Simulation summary

Task: estimate the DD-r²SCANH with spin-orbit coupling result for scheelite-type BaWO4 (I41/a).
Answer: energy by which the lowest direct gap exceeds the band gap with the DD-r2SCANH functional 0.06 eV

Task: estimate the DD-r²SCANH result for PrTa3O9 (P2_1/m) (remark: 4f levels left out).
Answer: energy by which the lowest direct gap exceeds the band gap with the DD-r2SCANH functional 0.15 eV